Simulation summary

TASK predicts that oxygen vacancy with incorporated nitrogen near the interface between amorphous SiO₂ and the amorphous InGaZnO₄ beneath it (distance from interface 1 into the amorphous InGaZnO₄: 2.2 Å) (remark: one site in one model; a metastable level in HSE06; the glass itself may hold the carrier; a nearby site is lower; a lower state of another sort isn't counted; includes a wider rearrangement of the stack; an unsure charge correction; the same calculation in HSE06 missed its lab check) has a transition level above valence band of amorphous InGaZnO4 (+4/+3) of 0.08 eV.

HISS gives interstitial O near the interface of amorphous Al2O3 on amorphous InGaZnO4 (3.9 Å into the amorphous InGaZnO4 from interface 1, bonded to 1 Ga + 2 O at charge +2, bonded to 1 Ga + 2 In at charge -2) (remark: one site in one model; a metastable level in HSE06; the same calculation in HSE06 missed its lab check) a transition level above valence band of amorphous InGaZnO4 (0/-1) of 2.17 eV and a transition level above valence band of amorphous InGaZnO4 (-1/-2) of 2.43 eV.